First-principles data

Ba₂CdH₆ (space group I4/mmm) by LDA (remark: doubtful) -> hole mass (harmonic mean over directions) 0.233 m_e
Ta2W3Ti2 (space group R-3m) by EAM (force field) -> lowest optical phonon at the zone centre (negative if imaginary) 112.2 cm⁻¹
Pt₃Ni₄Cu (space group I4/mmm), under 15 GPa pressure by HISS -> density of states within about 0.2 eV of the Fermi level 0.329 states/eV per atom, spin polarisation near the Fermi level -35.01 %, largest spin moment on one atom 0.944 μB
Sr₃Au₂Fe₂O₅Se₂ (space group I4/mmm) by PBEsol -> density of states within about 0.4 eV of the Fermi level 0.312 states/eV per atom, spin polarisation near the Fermi level -27.26 %, largest spin moment on one atom 2.945 μB
β-O (space group R-3m), +2% isotropic strain within the (0001) plane by r2SCAN+D3(BJ) -> mean electron mass 2.95 electron masses
Ca₂CrAs₃ (space group P-1) by GAM (remark: doubtful: it relaxed to a cell whose proportions differ from the given one's by over 8%) -> volume 24 Å³ per atom
Rb₂SrZn₂S₄ (space group C2/m) by PBEsol -> shear modulus (Hill average) 16.81 GPa, Young's modulus (Hill average) 41.86 GPa, Poisson's ratio (Hill average) 0.245, longitudinal speed of sound in a polycrystal 3.663 km/s, transverse speed of sound in a polycrystal 2.128 km/s
ScAgCuAl (space group F-43m) by PET-OMat-S (machine-learned potential) -> bulk modulus 100 GPa
SnS2, sheet, -1.2% biaxial strain in its plane by PBEsol -> mean electron mass 0.36 electron masses
LiCuAg3Zn4 (space group Imm2), +1% biaxial strain in the (010) plane by r2SCAN -> density of states within about 0.2 eV of the Fermi level 0.256 states/eV per atom, energy relative to the unstrained cell 1.478 meV/atom, mean in-plane stress, positive in tension 1.629 GPa
BaScTi2O6 (space group P4/mmm) by MACE-MPA-0 (machine-learned potential) -> volume 12 Å³ per atom
AgNa₂VSe₄ (space group I-42m) by PET-OMat-S+D3(BJ) (machine-learned potential) (remark: without LO-TO splitting) -> top optical phonon 342 cm⁻¹